[DFT (r2SCAN)] orthorhombic LuLaTeO6 [P212121]: formation energy = -2.75 eV per atom
[r2SCAN, against HSE06's band edges] MgSiO3 [Pbcn], N on O's site: defect's deepest level, from the nearer band edge = 2.73 eV, peak of the defect's emission = 2.54 eV, defect's classical barrier to capture = 1.19 eV
[DFT (r2SCAN)] trigonal TaTi2TlS6 [P-31m]: bulk modulus = 36 GPa
[r2SCAN+rVV10] trigonal PrCs2Te2I [P-3m1] (remark: 4f moments left out): magnetic moment = 0.00 μB per atom